Simulation summary

| Formula | Case | Method | Remark | ¹⁷O quadrupole coupling constant (C_Q) [MHz] | EFG asymmetry parameter η |
|---|---|---|---|---|---|
| a-In–Ga–Zn–O with cation ratio In:Ga:Zn = 2:1:2 | O atom (bonded to 2 In and 2 Zn at 2.03 to 2.13 Å), sample 6, generated by quenching, no defect introduced | r²SCAN | such values missed their lab check; a learned potential made the glass; the sign means little, as η is near 1 | -2.80 | 0.99 |